First-principles data

Calculations on an In atom (bonded to 5 O at 2.06 to 2.30 Å) in InGaZnO4 in a low-density amorphous state at 4.75 g/cm³ (defect-free quenched configuration #6) with LAK on r²SCAN geometries (remark: such values missed their lab check, which had only other elements; a learned potential made the glass) yield a C_Q (e²qQ/h) of ¹¹⁵In of -148 MHz.